Calculated properties

Crystal, Space group, Theory, Longitudinal wave velocity of the polycrystalline aggregate [km/s], Transverse acoustic velocity vT in polycrystalline form [km/s], θD^el [K]
ZnPb₃STe₂Se, "Pm, #6", DFT-PBEsol, 2.660, 1.440, 154.8